Computed values

Task: estimate the G0W0@HSE06 result for Rb$_{2}$Sn$_{2}$O$_{3}$ (R-3m) (start: HSE06).
Answer: least direct gap by G0W0 from HSE06 2.62 eV and excess of the least direct gap over the band gap by G0W0 from HSE06 0.00 eV

Q: What does G0W0@HSE06 give for ZnMoN$_{2}$ (R3m) (start: HSE06)?
A: The least direct gap by G0W0 from HSE06 is 1.23 eV and the excess of the least direct gap over the band gap by G0W0 from HSE06 is 1.01 eV.

Task: estimate the G0W0@HSE06 result for Li$_{6}$NI$_{3}$ (I4/m).
Answer: least direct gap by G0W0 from HSE06 4.67 eV and excess of the least direct gap over the band gap by G0W0 from HSE06 0.14 eV

Task: estimate the G0W0@HSE06 result for KPtTlH6 (F-43m) (start: HSE06).
Answer: least direct gap by G0W0 from HSE06 4.70 eV and excess of the least direct gap over the band gap by G0W0 from HSE06 0.16 eV

Q: What does G0W0@HSE06 give for Ag2Se (Pnma) (start: HSE06)?
A: The least direct gap by G0W0 from HSE06 is 0.43 eV and the excess of the least direct gap over the band gap by G0W0 from HSE06 is 0.09 eV.
In the lab, Ag2Se (P212121) shows a band gap of 0.07 eV (approximate).

Q: What does G0W0@HSE06 give for Cs$_{3}$V$_{2}$O$_{5}$F$_{4}$ (P1) (start: HSE06)?
A: The least direct gap by G0W0 from HSE06 is 6.02 eV and the excess of the least direct gap over the band gap by G0W0 from HSE06 is 0.00 eV.

Task: estimate the G0W0@HSE06 result for Rb$_{3}$AuSn$_{2}$O$_{3}$ (P-3m1) (start: HSE06).
Answer: least direct gap by G0W0 from HSE06 2.90 eV and excess of the least direct gap over the band gap by G0W0 from HSE06 0.25 eV

Q: What does G0W0@HSE06 give for Na2PdH4 (I4/mmm) (start: HSE06)?
A: The least direct gap by G0W0 from HSE06 is 4.70 eV and the excess of the least direct gap over the band gap by G0W0 from HSE06 is 0.00 eV.